Q: What does DFT (PBE) give for Ti substituting for Sc in Sc4InN5 (space group I4/m) (1 in 12) (remark: doubtful)?
A: The net spin moment of the cell is 0.141 μB and the largest spin moment on one atom is 0.031 μB.

Task: estimate the DFT (PBEsol) result for Hg on the Ga site (site 3 of 3) in ordered Ga1.5Al0.5O3 (space group R3, No. 146) (on 1 of 12 sublattice sites).
Answer: net spin moment of the cell 1 μB and largest spin moment on one atom 0.168 μB

Q: What does LDA+U give for a neutral Mn-on-Ti antisite in Ti3MnO8 (space group P63mc) (24-atom cell)?
A: The net spin moment of the cell is 9.001 μB and the largest spin moment on one atom is 3.179 μB.

Task: estimate the DFT (PBE) result for Zn on the Ga site in ordered Al1.5Ga0.5O3 (space group R3, No. 146) (on 1 of 4 sublattice sites).
Answer: net spin moment of the cell 1 μB and largest spin moment on one atom 0.114 μB

Q: What does rev-vdW-DF2 give for As on the Se site in Janus SnSSe (space group P3m1, No. 156) (16.7% As-doped) (remark: doubtful: the moment doesn't fit the electron count, so bands are partly filled on this k-mesh)?
A: The net spin moment of the cell is 0.743 μB and the largest spin moment on one atom is 0.128 μB.

Q: What does DFT (r2SCAN) give for neutral antisite Fe on the Sb sublattice in half-Heusler TaFeSb (periodic cell with 24 atoms)?
A: The net spin moment of the cell is 3.007 μB and the largest spin moment on one atom is 3.056 μB.

Task: estimate the DFT (PBEsol) result for Bi on the Se site in ordered MgTe0.25Se0.75 (space group P-43m, No. 215) (on 1 of 12 sublattice sites).
Answer: net spin moment of the cell 0.997 μB and largest spin moment on one atom 0.297 μB

Task: estimate the DFT (PBE) result for a neutral vacancy on the Ca sublattice in calcium platinum oxide Ca2Pt3O8 (space group R-3m, No. 166) (periodic cell with 26 atoms) (remark: doubtful).
Answer: net spin moment of the cell 0.001 μB

Q: What does DFT (r2SCAN) give for Ba on the Y site (site 1 of 2) in ordered YTa0.5Nb0.5O4 (space group C2, No. 5) (on 1 of 4 sublattice sites)?
A: The net spin moment of the cell is 1 μB and the largest spin moment on one atom is 0.180 μB.

Task: estimate the DFT (PBEsol) result for a neutral vacancy on the N sublattice (site 2 of 2) in beta-Si3N4 (space group P63/m, No. 176) (periodic cell with 28 atoms) (remark: doubtful).
Answer: net spin moment of the cell 0.305 μB and largest spin moment on one atom 0.042 μB

Task: estimate the r2SCAN+rVV10 result for Cl on the Se site (site 5 of 7) in ordered SnS0.25Se1.75 (space group P3m1, No. 156) (on 1 of 21 sublattice sites) (remark: doubtful).
Answer: net spin moment of the cell 0.148 μB and largest spin moment on one atom 0.011 μB

Task: estimate the DFT (PBEsol) result for a neutral vacancy on the Zn sublattice (site 2 of 5) in magnesium zinc telluride MgZn5Te6 (space group P1, No. 1) (periodic cell with 24 atoms) (remark: doubtful).
Answer: net spin moment of the cell 0.488 μB and largest spin moment on one atom 0.067 μB

Task: estimate the DFT (PBE) result for a neutral In vacancy in InGaN2 (space group R3m) (28-atom cell).
Answer: net spin moment of the cell 3 μB and largest spin moment on one atom 0.550 μB

Q: What does DFT (PBEsol) give for a neutral vacancy on the Cd sublattice (6-fold site) in inverse spinel Cd2SnO4 (space group Imma, No. 74) (periodic cell with 28 atoms) (remark: doubtful: the moment doesn't fit the electron count, so bands are partly filled on this k-mesh)?
A: The net spin moment of the cell is 1.449 μB and the largest spin moment on one atom is 0.131 μB.

Task: estimate the DFT (PBE) result for Mo on the vanadium site in lithium copper vanadium sulfide Li2CuVS4 (space group P-42m, No. 111) (on 1 of 4 sublattice sites).
Answer: net spin moment of the cell 0.999 μB and largest spin moment on one atom 0.543 μB

Q: What does DFT (PBEsol) give for a neutral vacancy on the Cr sublattice in magnesium chromium oxide MgCr2O4 (space group I41/amd, No. 141) (periodic cell with 28 atoms)?
A: The net spin moment of the cell is 2.063 μB and the largest spin moment on one atom is 2.648 μB.